Formula & Space group & Functional & Calculated Eg (direct) [eV] \\
\hline
aluminum monosulfide & No. 166 & HSE06 & 3.31 \\